At the HSE06 level, Hf3Zn5 [Pmmm, orthorhombic] shows a density of electronic states g(E) within roughly 0.2 eV on either side of the Fermi level of 0.417 states/eV per atom.

At the HSE06 level, Sn2ZrSe5Te [P3m1, trigonal] shows a density of electronic states g(E) within roughly 0.2 eV on either side of the Fermi level of 0.092 states/eV per atom.

At the r2SCAN level, CoVO4 [Cmmm, orthorhombic] (biaxially strained by +2% in the (100) plane) shows a density of electronic states g(E) within roughly 0.2 eV on either side of the Fermi level of 0.367 states/eV per atom and a mean in-plane stress σ∥ (positive = tensile) of 11.56 GPa.

At the r2SCAN level, MnAu3 [Pm-3m, cubic] (remark: not the ground state) shows a density of electronic states g(E) within roughly 0.2 eV on either side of the Fermi level of 0.382 states/eV per atom, a mean Fermi speed of 9.013 10⁵ m/s, a degree of spin polarisation around EF of -25.84 % and a maximum site-projected spin moment of 4.370 μ_B.